Simulation summary

Y$_{8}$Au$_{4}$MgInGa$_{2}$ (P2/m, monoclinic)
functional: r²SCAN
remark: doubtful: it includes the strain energy of another functional's geometry
enthalpy of mixing ΔH$_{mix}$ from the R-3m end members Y$_{4}$Au$_{2}$InGa and Y$_{4}$Au$_{2}$MgGa: -3.997 meV per atom